compound  symmetry  system  observed  method  remark  result
CoFe (010) surface  No. 11  slab thickness = 5.9 Å  -  AM05  -  net spin moment 2.25 μB/atom
CoRuSi$_2$ (100) surface  No. 4  slab thickness = 9.1 Å  -  PET-OMat-S (machine-learned potential)  -  surface energy 2.41 J/m2
CsRbLa2Si8  C2  -  -  GGA-PBEsol  -  ρ 4.239 g/cm³; mean distance to the closest neighbouring atom 2.664 Å; unit cell dimension a 9.221 Å; cell length b 9.490 Å; lattice parameter c 6.454 Å; interaxial angle β in the conventional cell 90.13 degrees
HgS  P63mc  (10-10) surface, 7.2 Å film  bulk HgS (α (cinnabar, hexagonal), P3121): band gap 2.0 eV  GGA-PBE  -  theoretical smallest valence-to-conduction band gap at the same k-point 0.419 eV
Zr8C3N5  Cm  -  -  PW91  -  average DOS within approximately ±0.4 eV of the Fermi level 0.276 states/eV per atom
ordered AlP$_{0.5}$As$_{0.5}$  No. 160  biaxially strained by +1.2% in the (0001) plane ({111} in cubic notation)  -  GGA-PBEsol  -  theoretical widest gap in the density of states around E$_F$ 1.367 eV; theoretical HOMO-LUMO gap 1.367 eV
ordered GaTe$_{0.5}$Se$_{0.375}$S$_{0.125}$  No. 156  -  -  PET-OMat-S+D3(BJ) (machine-learned potential)  -  ω$_{max}$(Γ) of the simulation cell 291.2 1/cm
ordered Zn$_2$Ge$_{0.5}$Si$_{0.5}$O$_4$  No. 82  neutral point defect V$_{\mathrm{O}}$ (next to 1 Si), 42-site supercell  -  GGA-PBE  -  theoretical widest gap in the density of states around E$_F$ 2.107 eV; theoretical HOMO-LUMO gap 2.107 eV
GeN$_4$Si$_2$  No. 11  -  -  HSE06@PBE  -  theoretical E$_g$ 5.21 eV
hcp Rh (0001) surface  -  slab thickness = 10.8 Å  -  rSCAN  doubtful: it includes the strain energy of another functional's geometry  surface energy 2.09 J/m2
Cd$_6$Se$_5$Te  No. 146  neutral point defect Se$_{\mathrm{Cd}}$ (site 3 of 4), 24-atom supercell, referenced to the pure elements  -  SevenNet-l3i5+D3(BJ) (machine-learned potential)  -  defect formation energy 2.17 eV
AsIRh  No. 156  2D sheet, 3L  -  r²SCAN  doubtful  workfunction 4.79 eV
TiW (100) surface  No. 65  slab thickness = 7.8 Å  -  GGA-PBEsol  -  average DOS within approximately ±0.2 eV of the Fermi level 1.281 states/eV per atom
Ba$_6$BiNa$_2$O$_{12}$Sb  No. 148  -  -  GGA-PBE  doubtful: it includes the strain energy of another functional's geometry  E$_{form}$ -2.13 eV atom⁻¹
AcN  No. 186  point defect Ge$_{\mathrm{N}}$, 1 in every 24 substituted  -  DFT-LDA  doubtful: it includes the strain energy of another functional's geometry  substitutional energy 3.04 eV
Zr3CN2  P-3m1  neutral N-on-C antisite, 24-atom cell  -  GGA-PBEsol  -  average DOS within approximately ±0.4 eV of the Fermi level 0.289 states/eV per atom
Mg2Al5  I4/mmm  Ag substituting for Mg, 1 in 10  -  GGA-PBEsol  -  average DOS within approximately ±0.4 eV of the Fermi level 0.370 states/eV per atom
NbO$_4$V  No. 119  -  -  AM05  -  average DOS within approximately ±0.4 eV of the Fermi level 0.539 states/eV per atom; spin polarization around the Fermi energy 86.12 %; largest atomic spin magnetic moment 1.616 μB
ordered Hf$_{0.5}$Zr$_{0.5}$SnS$_4$  No. 21  -  -  PET-OMat-S (machine-learned potential)  doubtful: the cell and its end members may not have kept one structure  mixing enthalpy with respect to I-4m2 ZrSnS$_4$ and I-4m2 HfSnS$_4$ 0.078 meV atom⁻¹
Ag$_3$Al  No. 221  neutral point defect V$_{\mathrm{Ag}}$, 32-site supercell  -  GGA-PBE  -  average DOS within approximately ±0.4 eV of the Fermi level 0.333 states/eV per atom
WMoSi4  P4/mmm  -  -  SevenNet-l3i5 (machine-learned potential)  -  E$_{form}$ -0.44 eV atom⁻¹
ordered YSc$_{0.5}$In$_{0.5}$N$_2$ (100) surface  No. 119  slab thickness = 7.2 Å  -  r²SCAN  -  surface energy 1.09 J/m2
ordered Ge$_{1.5}$Si$_{1.5}$N$_4$  No. 146  neutral point defect V$_{\mathrm{Si}}$, 28-site supercell  -  GGA-PBEsol  -  average nearest-neighbor outward relaxation at the defect site 0.152 Å; largest atomic shift in the host crystal 0.280 Å
AlGe$_{10}$Si  No. 1  closely spaced dopants  -  optB88-vdW  doubtful: it includes the strain energy of another functional's geometry  pair binding energy (negative = bound) 0.535 eV